First-principles data

## F in Cmce
GLLB-SC results
computed band gap: 5.57 eV

## C₁₄H₁₂O₈S₄ in P1̄, +3.6% uniaxial strain along [100], other dimensions held
M06-2X results
computed band gap: 4.14 eV

## Ag3BiSe4 in I-42m, -2.4% biaxial strain in the (001) plane
HSE06 results
computed band gap: 0.00 eV

## Hf2Ti2IrCu in P4/mmm, -1.2% biaxial strain in the (001) plane
TM results
computed band gap: 0.00 eV

## TaNbSSe₃ in P3̄m1, at 8 GPa
HISS results
computed band gap: 0.00 eV

## Sb₂Se₂Te in R3̄m
r²SCAN+D3(BJ) results
computed band gap: 0.50 eV

## HfZrMoSe₆ in R3
optB88-vdW results
computed band gap: 0.00 eV

## Pb₂Mg₃SnS₆ in P3m1
HSE06 results
computed band gap: 0.30 eV

## V4GaSi in P4/mmm
PBEsol results
computed band gap: 0.00 eV

## ZrAl5C4 in P3m1
HSE06 results
computed band gap: 0.00 eV

## epsilon-Ti₂N
SCAN results
computed band gap: 0.00 eV

## SiO2 in Cc, +1.5% biaxial strain in the (001) plane
HSE06 results
computed band gap: 7.34 eV
experiment: unstrained SiO2 (phase not stated): band gap = 9.2 eV